DFT results

β-Si3N4(0001) with 6.0 NH2 and 6.0 NH per nm², band of the symmetric N-H stretch of weakly hydrogen-bonded NH2 bonded to Hf and Si (one mode per cell) at the reacting site after the step N-H* + Hf(OMe)4 → N-Hf(OMe)3* + MeOH, 1.5 nm² cell / rev-vdW-DF2 (remark: such values missed their lab check in r2SCAN+rVV10; the product may have lower forms) / harmonic wavenumber: 3373 cm-1